gas-phase reaction SiH2I2 + CH3CH2OH → SiH2IOCH2CH3 + HI | transition-state theory with Eckart tunneling on ωB97M-V//ωB97X-D3(BJ) (remark: this method missed its lab check on rates) | base-10 logarithm of the limiting high-pressure rate constant k_∞ in cm³ molecule⁻¹ s⁻¹ at 100 °C: -18.0 | base-10 logarithm of the limiting high-pressure rate constant k_∞ in cm³ molecule⁻¹ s⁻¹ at 200 °C: -17.4 | base-10 logarithm of the limiting high-pressure rate constant k_∞ in cm³ molecule⁻¹ s⁻¹ at 300 °C: -16.9 | base-10 logarithm of the limiting high-pressure rate constant k_∞ in cm³ molecule⁻¹ s⁻¹ at 400 °C: -16.6
elementary step SiHCl3* → SiHCl2* + Cl* on the Cl-precovered (8.7 per nm²) Si-terminated NiSi2(111) surface, surface cell area 1.15 nm² | optB88-vdW//rev-vdW-DF2 (remark: the same calculation in rev-vdW-DF2 missed its lab check on clean surfaces' barriers; the surface itself rearranges; the layer rearranges into a higher form than its reference, and a lower one may exist; an adsorbed state may be short-lived; the barrier may be too high, as the path starts above the reactants' lowest state) | reverse activation barrier from the separately adsorbed products: 1.04 eV
InAs (F-43m) with Ca on 3.12% of the In sites (5.6×10²⁰ cm⁻³), periodic array of neutral dopants, at the undoped r2SCAN+rVV10 lattice, no spin-orbit coupling | TASK on r2SCAN geometries (remark: the same calculation in HSE06 missed its lab check) | Burstein–Moss shift ΔE_BM (undoped host, rigid bands, same hole concentration): 0.365 eV | optical m* (undoped host, RBA, same hole density p): 0.460 m_0 | unscreened Drude plasma frequency of the pure host with equivalent rigid-band hole doping: 1.29 eV
gas-phase abstraction Rh(MeCp)(chd) + O → Rh(cyclo[C(CH2)CHCHCHCH])(chd) + OH, chd: 1,3-cyclohexadiene | ωB97X-D3(BJ) | q_Hirshfeld(Rh) in product 1: 0.33 e | interatomic distance R(O-H) of the newly created bond in the second product: 0.98 angstrom | Mayer bond order of the new O-H bond in the second product: 0.99 | O Hirshfeld charge (product 2): -0.17 e
HF on Si-terminated MnP-type RhSi(011) (cell axes b < a < c) pre-covered with 10.1 F/nm², surface cell area 1.58 nm² | rev-vdW-DF2 (remark: the surface itself rearranges; the layer rearranges into a lower form than its reference; the layer has a lower arrangement that the search missed; may include a further rebuilding of the surface) | q_Bader(ads): 0.00 e | adsorption-induced work function change: -0.05 eV | wavenumber of the stiffest harmonic adsorbate mode: 3337 1/cm
the aqueous cleavage of the Ti-O bond of Ti(OH)3-OSi(OH)3 (a cluster model of a silicate of Ti) by H3PO4, 3 further explicit waters, etchant at 1 mol/L, a path on which the metal first binds the new group | ωB97M-V/SMD//B3LYP-D4 (remark: this method missed its lab check; includes the metal's uptake of water; the metal may hold too few waters; forms with a further bridge, which can be much lower, were left out) | relative electronic energy of the pre-reactive complex (separated reactants set to zero): -100.7 kJ/mol | E_el(INT1, bond intact, new non-water group on the metal) − E_el(separated reactants): -121.0 kJ/mol | second-transition-state electronic energy ΔE measured from the isolated reactants (Ti–O bond making): -87.9 kJ/mol | electronic energy of the second intermediate (bond intact, new non-water ligand on the metal) relative to separated reactants: -125.1 kJ/mol | E_elec(TS3, H transfer) − ΣE_elec(isolated reactants): -81.2 kJ/mol
zircon-type HfSiO4, F-B pair (F_{O}–B_{Si}), charge -1, spin 1/2, about Cs symmetry, nucleus: O with 1 B at 1.44 Å and 2 Hf at 2.13 to 2.24 Å, 1.44 Å from the atom with the most spin | HSE (remark: this charge is never the stable one) | a_iso(¹⁷O): -44.6 MHz | ¹⁷O anisotropic hfi parameter (A∥ − a)/2: -5.74 MHz | ¹⁷O quadrupole coupling constant: -4.27 MHz | η_EFG: 0.87 | local spin population from Voronoi analysis: 0.043 electrons | PAW-sphere s spin population of the atom: 0.005 electrons
NH2O⁻-induced rupture of the Si–C bond of Si(OH)F2-CH2SiH3 (a molecular model of SiC or SiCO) in aqueous media, plus 3 explicit H2O, etchant conc. 1 M, proceeding associatively | ωB97M-V/SMD//B3LYP-D4 (remark: this method missed its lab check; the change with temperature is unreliable) | Gibbs free energy barrier at 80 °C (largest rise from the reactants or any preceding minimum, including off-path minima): 118.9 kJ/mol | per-bond log10 TST rate (rate in s⁻¹) for 1 M etchant at T = 80 °C: -4.7
wurtzite AlN, N-Si pair (N_{i}–Si_{Al}), charge +1, spin 1/2, about Cs symmetry, nucleus: Al with 4 N at 1.86 to 1.88 Å, 2.9 Å from the atom with the most spin | DD-PBE0 on HSE06 geometries (remark: the isotropic part lacks core polarization) | a_iso(²⁷Al): -12.9 MHz | b(²⁷Al) = (A_∥ − A_iso)/2: 0.51 MHz
amorphous SiO2 of ordinary density, built by bond switching, reaction Si-O + HBr → Si-Br + H-O of one molecule with one Si-O bond, at one 1.61 Å bond picked as typical, with the attacked Si bonded to 4 O, and the leaving O to 2 Si at an angle of 146° to the bond | r2SCAN+rVV10 (remark: not checked against measurements; the glass is a bond-switching model) | E(pre-reaction complex) − E(empty glass) − E(free molecule): 1.09 eV
electron-attachment-induced CO loss from gas-phase Cr(CO)5(OH2) giving Cr(CO)4(OH2)⁻ | PBE0-D3(BJ)//ωB97X-D3(BJ) (remark: not checked against measurements) | thermodynamic energy threshold E_thr at 0 K: 0.21 eV
zinc-blende GaAs [F-43m], Na on Ga's site, charge -1, spin 1/2, about C3v symmetry, nucleus: Ga with 4 As at 2.44 to 2.45 Å, 5.84 Å from the atom with the most spin, mean of 3 alike | r2SCAN on HSE06 geometries | local spin population from Voronoi analysis: 0.013 electrons